{"formula": "thermal ALD of TiSi2 on Si/Ti-terminated C54-TiSi2(131) (axes a < b < c) from TiCpCl3, then SiHCl3, then H2", "case": "doses: 10 Pa for 2 s then 100 Pa for 10 s then 100 Pa for 10 s, with 5 s purges", "xc": "a mean-field microkinetic model on RPBE//rev-vdW-DF2 (worse than guessing on published processes)", "remark": "this model missed its lab check; the model has no sink for the precursor's carbon, so any that stays limits growth; some by-products' volatility is assumed; no growth of TiSi2, with solid SiC favoured; that may be false, as this functional puts deposition too far uphill; not yet steady", "net Si growth per cycle (400 °C) [atoms/nm²]": 0.052, "net Ti growth per cycle (400 °C) [atoms/nm²]": 0.026}